{"compound": "an O vacancy near the interface of HfO2 on Ge(001)", "system": "0.4 Å into the amorphous HfO2 from interface 1, the upper (001) face of Ge against HfO2, at a site bonded to 2 Ge + 1 Hf", "method": "hybrid DFT (HSE06)", "remark": "one site in one model; one charge is only metastable; a nearby site is lower; a lower state of another sort isn't counted; includes a wider rearrangement of the stack; a lower structure may be missing; a broken-symmetry spin state; this method missed its lab check", "Fermi energy relative to the Ge VBM at which charge states +2 and 0 are equally stable [eV]": -0.15, "EC − Et (+2/0, Ge) [eV]": 0.82, "+2/0 trap level above the valence band edge of amorphous HfO₂ [eV]": 1.74, "E_CBM(a-HfO₂) − ε(+2/0) [eV]": 3.82}